Calculations on Mo2AsP in Pmn21 with r2SCAN yield a heat of formation of -0.44 eV/atom.
With r²SCAN+SOC, we obtain for NbSe (niobium monoselenide) in No. 194 a heat of formation of -0.63 eV/atom.